Computed values

We ran r2SCAN+D4 on a neutral vacant Na site (Va$_{\mathrm{Na}}$) in NaSi$_{2}$N$_{3}$ (space group Cm) (36-atom cell, from the pure elements) (remark: doubtful: it includes the strain energy of another functional's geometry) and found that its defect formation energy is 3.4 eV.
We ran DFT (PBEsol) on neutral interstitial H (H$_{\mathrm{i}}$) in ordered Ta$_{0.25}$Nb$_{0.75}$N (space group P$\bar{6}$m2) (24-atom cell, from the pure elements) and found that its defect formation energy is 0.8 eV.
We ran r2SCAN meta-GGA on a neutral vacant O site (Va$_{\mathrm{O}}$) (site 1 of 3) in monoclinic GaInO$_{3}$ (30-atom cell, from the pure elements) and found that its defect formation energy is 4.3 eV.
When neutral Al on the vanadium site (Al$_{\mathrm{V}}$) in Al$_{6}$VZr (space group P4/mmm) (32-atom cell, from the pure elements) is calculated with DFT (PBEsol), the defect formation energy is 0.7 eV.
We ran DFT (PBEsol) on a neutral O vacancy (site 4 of 5) in SiO2 (space group C2) (24-atom cell, O-rich) (remark: doubtful) and found that its defect formation energy is 5.7 eV.
We ran DFT (PBE) on a neutral vacant Si site (Va$_{\mathrm{Si}}$) (site 7 of 10) in SnGeSi$_{10}$ (space group P1) (24-atom cell, from the pure elements) and found that its defect formation energy is 1.7 eV.
We ran MACE-MPA-0+D3(BJ) (machine-learned potential) on a neutral vacant O site (Va$_{\mathrm{O}}$) (next to 2 Cd and 4 Mg) in ZnCdMg$_{6}$O$_{8}$ (space group P4/mmm) (32-atom cell, from the pure elements) and found that its defect formation energy is 4.5 eV.
We ran DFT-LDA on a neutral vacant S site (Va$_{\mathrm{S}}$) in Zr$_{2}$CS MAX phase (32-atom cell, from the pure elements) (remark: doubtful: it includes the strain energy of another functional's geometry) and found that its defect formation energy is 4.8 eV.
When a neutral C interstitial (C$_{\mathrm{i}}$) in body-centered tetragonal C (32-atom cell, from the pure elements) is calculated with DFT-LDA, the defect formation energy is 9.8 eV.
When neutral P on the Ga site (P$_{\mathrm{Ga}}$) (site 2 of 6) in Ga$_{3}$PAs$_{2}$ (space group P3m1) (36-atom cell, from the pure elements) is calculated with WC (remark: doubtful: it includes the strain energy of another functional's geometry), the defect formation energy is 2.6 eV.
When neutral S on the W site (S$_{\mathrm{W}}$) (site 2 of 2) in ordered W$_{0.75}$Mo$_{0.25}$S$_{2}$ (space group Imm2) (24-atom cell, from the pure elements) is calculated with r2SCAN+rVV10 (remark: doubtful: it includes the strain energy of another functional's geometry), the defect formation energy is 6.2 eV.
We ran r2SCAN meta-GGA on a neutral H interstitial in NbWS3Se (space group P3m1) (24-atom cell, from the pure elements) (remark: doubtful: it includes the strain energy of another functional's geometry) and found that its defect formation energy is -0.4 eV.
We ran DFT (PBEsol) on a neutral N interstitial in ZnSiN2 (space group R3m) (28-atom cell, from the pure elements) (remark: doubtful) and found that its defect formation energy is 2.4 eV.
When a neutral vacant O site (Va$_{\mathrm{O}}$) (next to 3 Ge) in ordered Sn$_{0.5}$Ge$_{0.5}$O$_{2}$ (space group Pmn2$_{1}$) (24-atom cell, from the pure elements) is calculated with DFT (PBE), the defect formation energy is 4.2 eV.
When a neutral Pd-on-W antisite in WPtPd (space group Imm2) (under -1.2% of biaxial strain in the (001) plane (on the ordered crystal's own axes), 27-atom cell, from the pure elements) is calculated with DFT (PBEsol), the defect formation energy is 0.7 eV.
When a neutral vacant As site (Va$_{\mathrm{As}}$) in Al$_{3}$N$_{2}$As (space group Imm2) (30-atom cell, from the pure elements) is calculated with PBE+D3 (remark: doubtful: it includes the strain energy of another functional's geometry), the defect formation energy is 1.4 eV.